Simulation summary

Pm-3m ScAl3(110) on P42/mnm SnO2(100) by r²SCAN+rVV10 (remark: this method failed a lab check: work of separation) -> work of separation per unit area 3.00 J/m2
(110)-oriented BHf5N4 surface in I4/m by r2SCAN -> E_vac − E_F 2.34 eV